Relaxed structures from a DFT study of these cases:
- Pd in place of one Rh atom in the top plane of the stepped Rh(211) surface
- Pd in place of one Rh atom 0.7 Å below the stepped Rh(211) surface
- Pd in place of one Rh atom 2.2 Å below the stepped Rh(211) surface
- Pd in place of one Rh atom 4.5 Å below the stepped Rh(211) surface

They can include metastable forms, forms that only their symmetry keeps from distorting, and reference structures, such as a clean host or a free molecule. Many lattices were held, and may come from another functional. Learned potentials proposed many of the starting structures, and made any amorphous part.

A slab (1 Pd and 55 Rh atoms), relaxed in rev-vdW-DF2 with the first 16 atoms held:
56
Lattice="8.5123 0 0 -1.7025 8.3403 0 0 0 23.6" pbc="T T F"
Rh 4.256 1.738 5.5
Rh 5.959 3.823 5.5
Rh -0.851 5.908 5.5
Rh 0.851 7.993 5.5
Rh 6.81 1.39 6.277
Rh 0 3.475 6.277
Rh 1.702 5.56 6.277
Rh 3.405 7.645 6.277
Rh 0.851 1.042 7.054
Rh 2.554 3.128 7.054
Rh 4.256 5.213 7.054
Rh 5.959 7.298 7.054
Rh 3.405 0.695 7.831
Rh 5.107 2.78 7.831
Rh 6.81 4.865 7.831
Rh 0 6.95 7.831
Rh 5.978 0.333 8.58
Rh 7.679 2.416 8.58
Rh 0.868 4.502 8.585
Rh 2.572 6.589 8.585
Rh 1.715 2.076 9.378
Rh 3.417 4.16 9.377
Rh 5.119 6.245 9.378
Rh -1.691 8.331 9.38
Rh 4.268 1.73 10.141
Rh 5.968 3.813 10.141
Rh -0.843 5.899 10.141
Rh 0.862 7.986 10.141
Rh 6.814 1.386 10.915
Rh 0.004 3.469 10.908
Rh 1.703 5.559 10.91
Rh 3.412 7.642 10.908
Rh 0.853 1.043 11.696
Rh 2.556 3.13 11.696
Rh 4.254 5.21 11.696
Rh 5.959 7.296 11.696
Rh 3.401 0.705 12.449
Rh 6.8 4.867 12.449
Rh -0.008 6.957 12.447
Rh 5.103 2.784 12.462
Rh 5.975 0.332 13.224
Rh 7.68 2.42 13.224
Rh 0.862 4.506 13.216
Rh 2.567 6.595 13.216
Rh -1.677 8.32 14.032
Rh 1.713 2.078 14.058
Rh 3.419 4.159 14.071
Rh 5.117 6.247 14.058
Rh 4.241 1.731 14.737
Rh 5.963 3.838 14.736
Rh -0.851 5.908 14.736
Rh 0.851 7.993 14.736
Rh 1.664 5.591 15.449
Rh -0.005 3.531 15.456
Rh 3.349 7.639 15.456
Pd 6.809 1.39 15.561

A slab (1 Pd and 55 Rh atoms), relaxed in rev-vdW-DF2 with the first 16 atoms held:
56
Lattice="8.5123 0 0 -1.7025 8.3403 0 0 0 23.6" pbc="T T F"
Rh 4.256 1.738 5.5
Rh 5.959 3.823 5.5
Rh -0.851 5.908 5.5
Rh 0.851 7.993 5.5
Rh 6.81 1.39 6.277
Rh 0 3.475 6.277
Rh 1.702 5.56 6.277
Rh 3.405 7.645 6.277
Rh 0.851 1.042 7.054
Rh 2.554 3.128 7.054
Rh 4.256 5.213 7.054
Rh 5.959 7.298 7.054
Rh 3.405 0.695 7.831
Rh 5.107 2.78 7.831
Rh 6.81 4.865 7.831
Rh 0 6.95 7.831
Rh 5.976 0.333 8.58
Rh 7.68 2.417 8.577
Rh 0.869 4.503 8.577
Rh 2.572 6.587 8.577
Rh 1.713 2.076 9.377
Rh 3.416 4.162 9.377
Rh 5.118 6.247 9.375
Rh -1.692 8.332 9.375
Rh 4.264 1.731 10.144
Rh 5.966 3.815 10.14
Rh -0.846 5.903 10.144
Rh 0.86 7.987 10.14
Rh 6.813 1.386 10.903
Rh 0.004 3.473 10.901
Rh 1.706 5.557 10.901
Rh 3.41 7.643 10.903
Rh 0.852 1.041 11.693
Rh 2.555 3.127 11.698
Rh 4.258 5.213 11.693
Rh 5.958 7.298 11.696
Rh 6.8 4.871 12.446
Rh -0.007 6.959 12.446
Rh 3.4 0.7 12.453
Rh 5.101 2.784 12.453
Rh 5.97 0.338 13.215
Rh 7.675 2.417 13.215
Rh 0.862 4.509 13.213
Rh 2.572 6.593 13.215
Rh 1.692 2.075 14.037
Rh 3.413 4.183 14.037
Rh 5.123 6.245 14.063
Rh -1.689 8.327 14.063
Rh 5.981 3.832 14.731
Rh -0.848 5.905 14.736
Rh 0.847 7.969 14.731
Pd 4.228 1.761 14.86
Rh 6.809 1.401 15.451
Rh -0.027 3.502 15.453
Rh 1.671 5.581 15.453
Rh 3.395 7.644 15.451

A slab (1 Pd and 55 Rh atoms), relaxed in rev-vdW-DF2 with the first 16 atoms held:
56
Lattice="8.5123 0 0 -1.7025 8.3403 0 0 0 23.6" pbc="T T F"
Rh 4.256 1.738 5.5
Rh 5.959 3.823 5.5
Rh -0.851 5.908 5.5
Rh 0.851 7.993 5.5
Rh 6.81 1.39 6.277
Rh 0 3.475 6.277
Rh 1.702 5.56 6.277
Rh 3.405 7.645 6.277
Rh 0.851 1.042 7.054
Rh 2.554 3.128 7.054
Rh 4.256 5.213 7.054
Rh 5.959 7.298 7.054
Rh 3.405 0.695 7.831
Rh 5.107 2.78 7.831
Rh 6.81 4.865 7.831
Rh 0 6.95 7.831
Rh 5.977 0.333 8.577
Rh 7.679 2.42 8.581
Rh 0.868 4.504 8.577
Rh 2.57 6.588 8.581
Rh 1.714 2.078 9.379
Rh 3.414 4.161 9.379
Rh 5.118 6.247 9.375
Rh -1.692 8.332 9.375
Rh 4.267 1.729 10.146
Rh 5.964 3.818 10.14
Rh -0.843 5.901 10.141
Rh 0.857 7.988 10.14
Rh 6.826 1.399 10.888
Rh 0.005 3.475 10.904
Rh 1.703 5.555 10.904
Rh 3.399 7.628 10.888
Rh 0.846 1.042 11.701
Rh 2.554 3.127 11.701
Rh 4.255 5.218 11.701
Rh 5.974 7.285 11.686
Rh 3.382 0.704 12.451
Rh 5.094 2.801 12.451
Rh 6.801 4.875 12.45
Rh -0.011 6.957 12.45
Pd 5.98 0.33 13.195
Rh 7.685 2.438 13.223
Rh 0.865 4.506 13.222
Rh 2.554 6.578 13.223
Rh 1.719 2.078 14.073
Rh 3.415 4.156 14.073
Rh 5.116 6.232 14.083
Rh -1.678 8.337 14.083
Rh 4.262 1.733 14.748
Rh 5.961 3.823 14.735
Rh -0.851 5.907 14.74
Rh 0.852 7.99 14.735
Rh 6.793 1.43 15.465
Rh -0.032 3.501 15.461
Rh 1.671 5.586 15.461
Rh 3.362 7.654 15.465

A slab (1 Pd and 55 Rh atoms), relaxed in rev-vdW-DF2 with the first 16 atoms held:
56
Lattice="8.5123 0 0 -1.7025 8.3403 0 0 0 23.6" pbc="T T F"
Rh 4.256 1.738 5.5
Rh 5.959 3.823 5.5
Rh -0.851 5.908 5.5
Rh 0.851 7.993 5.5
Rh 6.81 1.39 6.277
Rh 0 3.475 6.277
Rh 1.702 5.56 6.277
Rh 3.405 7.645 6.277
Rh 0.851 1.042 7.054
Rh 2.554 3.128 7.054
Rh 4.256 5.213 7.054
Rh 5.959 7.298 7.054
Rh 3.405 0.695 7.831
Rh 5.107 2.78 7.831
Rh 6.81 4.865 7.831
Rh 0 6.95 7.831
Rh 5.973 0.324 8.567
Rh 7.687 2.423 8.567
Rh 0.871 4.503 8.58
Rh 2.572 6.586 8.58
Rh 1.711 2.076 9.383
Rh 3.417 4.161 9.378
Rh 5.118 6.249 9.383
Rh -1.681 8.323 9.37
Rh 4.25 1.731 10.138
Rh 5.963 3.83 10.138
Rh -0.842 5.901 10.142
Rh 0.86 7.985 10.142
Pd 6.817 1.385 10.91
Rh 0.021 3.49 10.909
Rh 1.708 5.556 10.91
Rh 3.394 7.622 10.909
Rh 0.869 1.041 11.71
Rh 2.556 3.127 11.703
Rh 4.258 5.211 11.703
Rh 5.963 7.281 11.71
Rh 3.401 0.701 12.451
Rh 5.089 2.795 12.467
Rh 6.803 4.868 12.451
Rh -0.006 6.955 12.453
Rh 5.967 0.329 13.239
Rh 7.681 2.428 13.239
Rh 0.87 4.506 13.224
Rh 2.569 6.586 13.224
Rh 1.72 2.07 14.07
Rh 3.419 4.159 14.064
Rh 5.125 6.241 14.07
Rh -1.687 8.327 14.064
Rh 4.26 1.733 14.748
Rh 5.964 3.82 14.748
Rh -0.843 5.903 14.741
Rh 0.858 7.986 14.741
Rh 6.778 1.416 15.459
Rh -0.03 3.5 15.456
Rh 1.675 5.583 15.463
Rh 3.374 7.67 15.456
